Simulation summary

second transition state for Ga–P bond cleavage in Ga(OH)₂(H₂O)-PH₂ (GaP cluster model) by HF in aqueous solution, no further explicit waters, etchant at 1 mol/L, a path on which the metal first binds the new group; at this point: 2 H transfers by B3LYP-D4/C-PCM → Ga-P bond distance (bond to the leaving group) 2.365 Å, imaginary frequency (absolute value) 1252 cm⁻¹